Calculated properties

[DFT (PBEsol)] Ru, (0001)-oriented film, about 8 Å thick, with Fe for the outermost Ru: workfunction = 4.58 eV
[DFT (LDA)] Ge₄Si (C2/m, #12), neutral missing silicon atom (v_Si), 30-atom cell, Si-rich: formation enthalpy = 2.53 eV
[WC] sellaite (MgF₂), (001) facet, 4.6 Å film: valence band maximum below the vacuum level = 7.58 eV
[DFT (r2SCAN)] GeSi5N8 (Pm): ΔEf = -1.09 eV atom⁻¹
[HSE06@PBE] InGaSe₂ (P3m1, #156), isolated sheet, 2 layers: computed lowest direct band-gap energy E_dir = 1.712 eV
[DFT (PBE)] InAl2Sb3 (P1): computed widest gap in the density of states around EF = 0.561 eV, computed HOMO-LUMO gap = 0.561 eV
[DFT (PBE)] CuPt-ordered GaAlAs₂(112̄0) (R3m, #160), 12.2 Å film: surface energy σ = 0.64 J/m^2
[HSEsol] Mg₂SiO₄ (P3̄m1, #164): computed widest gap in the density of states around EF = 6.484 eV, computed HOMO-LUMO gap = 6.484 eV; vs experimental value: Mg2SiO4 (forsterite, Pnma): band gap = 8.7 eV (300 K, normal-incidence specular reflectance)